Calculated properties

monoclinic (P21/c) HfO2 with Ba on 6.25% of the cation sites and compensating vacancies on 3.12% of the O sites, clamped to the polar phase's (001) plane at +2% biaxial strain, in its own lowest orientation, one quasi-random Hf30Ba2O62 cell by r2SCAN+rVV10 (remark: the monoclinic phase is strongly distorted) => mean Hf bond length 2.114 Å
Ca/Hf co-doped BaTiO3 perovskite (4 Ca replacing Ba and 4 Hf replacing Ti per 8 f.u.), one quasi-random cell, stress-free, space group P1 by r2SCAN+rVV10 (remark: not checked against measurements) => mean hafnium–ligand distance 2.069 Å, smallest nearest-neighbor distance around Hf 2.003 Å, ECoN(Hf) 5.9, maximum displacement of hafnium atoms from their ideal sites 0.13 Å, maximum displacement of oxygen atoms from their ideal sites 0.54 Å